CoHO$_2$ in Pnma by r2SCAN+U => net magnetization 0.00 μB per atom
RuS$_{36}$W$_{17}$ in Amm2 by r2SCAN+rVV10 => bulk elastic modulus 59 GPa
Ga$_2$Os in Fddd, interstitial hydrogen atom by the study of a defect (r2SCAN+rVV10, against HSE06's band edges) => defect formation energy at mid-gap under the most favorable growth conditions 1.99 eV
CsCu$_6$P$_2$ in P4/mmm by r²SCAN => net magnetization 0.00 μB per atom
Ca$_7$O$_8$Zn in P4/mmm by HSEsol => net magnetization 0.00 μB per atom
ZrNbGa4 in Pmmm by r²SCAN => average volume per atom 16.9 Å3/atom
AgBCuGaS$_4$ in P222$_1$ by r2SCAN+rVV10 => net magnetization 0.00 μB per atom
CaCs$_2$H$_5$Na in I4mm by r2SCAN+rVV10 => bulk elastic modulus 15 GPa
Mg$_7$NiO$_8$ in P4/mmm by r2SCAN+U => mass per unit volume 3.99 g/cm^3, formation energy with respect to competing phases 1 meV atom⁻¹
CuAl2AsSe2 in I-4m2 by HSE => calculated band-gap energy 1.83 eV
O$_3$RuSr in Cmcm by r²SCAN => ΔE$_f$ -1.95 eV/atom
AuCd$_7$GaMg$_{23}$O$_{32}$ in Cm by r2SCANh => calculated fundamental gap including spin–orbit effects 2.43 eV, mass per unit volume 4.32 g/cm^3, formation energy with respect to competing phases 129 meV atom⁻¹